Simulation summary

Within BEEF-vdW, Ca₂Pd₂In [C2/c] is found to have a computed band-gap energy of 0.00 eV.
Within HISS+SOC, the (101) facet of Sc₂Sb [P4/nmm] (7.3 Å film) (remark: doubtful) is found to have a computed band-gap energy of 0.23 eV.
Within DFT-HSE06, Ag₂HgGeS₂Se₂ [P1] is found to have a computed band-gap energy of 0.89 eV.
The (100) facet of YScAs [P4/nmm] (12.2 Å film) was studied in DFT-HSE06, where its computed band-gap energy equals 0.00 eV.